1. C10H14O3Se (P-1): r2SCAN+rVV10 nearest neighbours (C–H) 1.09 Å, nearest neighbours (C–O) 1.22 Å, nearest neighbours (C–Se) 2.01 Å
2. Br4 Cs2 F2 Zr1 (C2/m): r2SCAN+rVV10 nearest neighbours (Zr–F) 1.98 Å, nearest neighbours (Zr–Br) 2.65 Å, nearest neighbours (Cs–F) 3.01 Å
3. Mg1 Mo1 Zr1 (P4/nmm): DFT (r2SCAN) nearest neighbours (Mo–Mo) 2.67 Å, nearest neighbours (Zr–Mo) 2.92 Å, nearest neighbours (Mg–Mg) 3.11 Å
4. Co1 Li1 Sn1 Ti1 (F-43m): DFT (r2SCAN) nearest neighbours (Li–Sn) 2.63 Å, nearest neighbours (Li–Ti) 2.63 Å, nearest neighbours (Ti–Co) 2.63 Å
5. Rb2NpF6 (Cmcm): DFT (r2SCAN) nearest neighbours (Np–F) 2.19 Å, nearest neighbours (Rb–F) 2.89 Å
6. B2 Ta1 W1 (Pmc2_1): DFT (r2SCAN) nearest neighbours (B–B) 1.87 Å, nearest neighbours (W–B) 2.34 Å, nearest neighbours (Ta–B) 2.35 Å
7. B6 Co2 Pr5 (R-3m): DFT (r2SCAN) nearest neighbours (B–B) 1.82 Å, nearest neighbours (Co–B) 2.11 Å, nearest neighbours (Pr–B) 2.77 Å, nearest neighbours (Pr–Co) 3.14 Å
8. C15H6BrF4N (P-1): r2SCAN+rVV10 nearest neighbours (C–H) 1.08 Å, nearest neighbours (C–N) 1.16 Å, nearest neighbours (C–F) 1.33 Å, nearest neighbours (C–C) 1.35 Å, nearest neighbours (C–Br) 1.87 Å